Computed values

| Crystal | Symmetry | System | Method | Remark | Result |
|---|---|---|---|---|---|
| cubic BN (F-43m) containing 1.3×10²¹ cm⁻³ substitutional Mg on B sites (1.56% site fraction) | - | periodic doping, neutral charge state, lattice vectors held at pristine r2SCAN values, -43m symmetry at the dopant | r2SCAN meta-GGA | not checked against measurements | avg. NN bond length at the Mg atom 1.822 Å; displacement of the Mg atom from its ideal lattice site 0.00 Å; total moment μ_tot per dopant 0.97 μ_B; average first-nearest-neighbor (1NN) distance at the host site prior to substitution 1.563 Å |
| clean (0001) surface of hexagonal La2O3 | - | surface O atom (bonded to O and 3 La; 1.4 Å below the adsorbate-free surface's top heavy atom) beside reacted ClF3 (split into ClF (on La) and 2 × F (on La)), areal coverage of 0.83 per square nanometer | HSE06 ΔSCF on r2SCAN+rVV10 geometries | its lab check passed, but had no case like this; the substrate's O line converged slowly; other products may be lower; a little less sure, as it converged slowly | O 1s BE shift from the substrate signal 3.16 eV |
| Ti at the W site of a free-standing 2H-phase Janus WSSe monolayer | - | - | HSE06 hybrid DFT | such values missed their lab check | (-1/0) thermodynamic transition level above the valence band edge 0.85 eV; (-1/0) thermodynamic transition level below the conduction band edge 1.39 eV; (0/-1) transition level referenced to vacuum -4.96 eV; (-2/-1) thermodynamic transition level above the valence band edge 1.81 eV; (-2/-1) thermodynamic transition level below the conduction band edge 0.43 eV; (-1/-2) transition level referenced to vacuum -4.01 eV |
| InP (indium monophosphide) | F-43m, no. 216 | ordered alloy formed by replacing 1 out of every 8 P atoms with Si, F-43m In8P7Si cell, zero net charge, (111)[11-2] shear deformation with all other strains free to relax | r2SCAN meta-GGA | - | elastic strain energy per atom at a shear strain of 42% 208.0 meV atom⁻¹ |
| N-adsorbed Ag(111) (θ = 4.6 N/nm², initially adsorbate-free surface) | - | removal of one surface atom as Ag(g), surface unit cell of 0.86 nm² | r2SCAN+rVV10 | not checked against measurements; a rebuilt layer, which a real surface needn't reach; an upper bound; r2SCAN+rVV10's magnetism here may be an artefact | E_removal (easiest site found, any ligands from the surface) 2.74 eV |
| amorphous oxide with a metal composition of In:Ga:Zn = 3:1:1 | - | In atom (neighbours O at 2.10, 2.11, 2.12, 2.17 and 2.27 Å; nearest metal Ga at 2.85 Å; 2.8 Å from the defect) at interstitial H (charge +1; as a hydroxyl; nearest metals Zn at 2.4 Å, In at 2.6 Å, In at 2.7 Å, In at 2.8 Å and In at 3.4 Å) | r2SCAN meta-GGA | not checked against measurements; a learned potential made the glass; without the cell's charged background, about 0.2 eV higher per unit of positive charge; with the core hole its sign may differ | In 1s BE shift (initial state only) vs. mean In BE of the defect-free film 0.28 eV; In 1s binding energy shift in the initial-state approximation, relative to the same atom without the defect 0.47 eV |
| HCOOH* fragmentation step giving HCO* + OH* on an Pt(111) slab | - | - | RPBE//rev-vdW-DF2 | not checked against measurements | reaction energy at infinite separation of the adsorbed species 0.81 eV |
| a-SiO2 (4.1 OH/nm²) | - | band of the wag of CH2 bonded to C and N (mixed with the umbrella of CH3 bonded to C; 2 modes per cell) at the reacting site after the step O-H* + SiMe3(NEt2) → O-SiMe2(NEt2)* + CH4, 1.5 nm² supercell | r2SCAN+rVV10 | such values missed their lab check in r2SCAN+rVV10; one small patch, and a learned potential made the glass; the product may have lower forms | intensity-weighted band center in the harmonic approximation 1399 cm^-1 |
| gaseous FeI2(CO)3 | - | name: tricarbonyldiiodoiron | PBE0-D3(BJ)//ωB97X-D3(BJ) | not checked against measurements; a ground state's spin is unsure; this method's vertical and adiabatic electronic energies are in an impossible order, so at least one is poor | vertical ionisation energy (VIE) 8.21 eV |
| monoclinic zirconium(IV) oxide | - | Ta replacing Zr neighboring Ca replacing Zr, charge 0, spin 1/2, about C1 symmetry, nucleus: O with 3 Zr at 2.04 to 2.18 Å, 2.8 Å from the atom with the most spin | HSE06 hybrid DFT | this charge is never the stable one | p-orbital spin population in the atom's PAW sphere 0.037 electrons |
| 4H-carborundum | P63mc, no. 186 | Ru replacing Si, 4H structure, h site of the Si sublattice, defect charge +1, 1 unpaired e⁻, scattering by free carriers omitted, mean over directions | r2SCAN + T-matrix and Boltzmann transport | this method missed its lab check on dopants that give free carriers; the defect's scattering is probably a little low; leaves out scattering by the defect's spin or reorientation; rough, as its electronic state depends on the k-points; sensitive to a small gap between the defect's levels | κph (T = 300 K, n_def = 1 × 10¹⁷ cm⁻³) 424 W m⁻¹ K⁻¹; lattice thermal conductivity at 300 K for a defect concentration of 1 × 10¹⁸ cm⁻³ 396 W m⁻¹ K⁻¹; κL at 300 K with 1 × 10¹⁹ defects/cm³ 306 W m⁻¹ K⁻¹; lattice thermal conductivity (LTC) with 1 × 10^20 defects/cm^3 at T = 300 K 166 W m⁻¹ K⁻¹ |
| GaN(0001) surface with 75% of the surface Ga sites terminated by NH2 and 25% by NH3 | - | band of the N-H stretch of hydrogen-bonded NH3 bonded to Ga (the 3rd highest in wavenumber of 3 such; 3 modes per cell), 1.0 nm² supercell | r2SCAN+rVV10 | not checked against measurements; the slab has an unscreened polarization field | IR intensity per cell from the dynamic dipole normal to the surface 1.8 km/mol |
| amorphous In-Ga-Zn oxide (In:Ga:Zn = 3:2:1) | - | Zn atom (bonded to 4 O; 3.09 Å from the defect) at an O vacancy (charge +2; the missing O was bonded to 1 In, 1 Ga and 2 Zn; nearest metals Ga at 2.3 Å, Zn at 2.3 Å, Zn at 2.5 Å, In at 2.6 Å and Zn at 3.1 Å) | r2SCAN meta-GGA | not checked against measurements; a learned potential made the glass; without the cell's charged background, about 0.2 eV higher per unit of positive charge; with the core hole its sign may differ | Zn 1s BE shift (initial state only) vs. mean Zn BE of the defect-free film 0.34 eV; Zn 1s binding energy shift in the initial-state approximation, relative to the same atom without the defect -0.03 eV |
| reaction Ru(cymene)(tmm)* → Ru(CH2C(CH)CH2)(cymene)* + H* on Ru(0001) precovered with 5.0 O per nm² | - | 1.59 nm² cell, cymene: p-cymene, tmm: trimethylenemethane | optB88-vdW//rev-vdW-DF2 | the same calculation in rev-vdW-DF2 missed its lab check on clean surfaces' barriers; the barrier may be too low, as DFT didn't follow the whole path; the clean surface's value is doubtful | change in apparent activation energy relative to the clean surface, both measured from the gas phase 0.22 eV |
| Ti-doped t-Hf0.5Zr0.5O2 (P42/nmc, 12.5% Ti on cation sites) | - | εxx = εyy = -2% referred to the polar phase's (001) plane, this phase's own lowest-energy orientation, one SQS realization, Hf14Zr14Ti4O64 | r2SCAN+rVV10 | the tetragonal cell is distorted, and is tetragonal only on average | V per cation 33.11 Å³; mean of the two in-plane normal stresses (positive in tension) -4.2 GPa |
| monoclinic HfO2 | P21/c | C on O's site next to W on Hf's site, charge +2, on the O site with 3 Hf at 2.04 to 2.14 Å, atom: O with 1 C at 1.48 Å, 1 W at 2.14 Å and 2 Hf at 2.23 to 2.24 Å, 1.5 Å from the defect | r2SCAN meta-GGA | - | QTAIM atomic charge of O in the ground state -1.15 e; change in O Bader charge relative to the perfect crystal 0.14 e |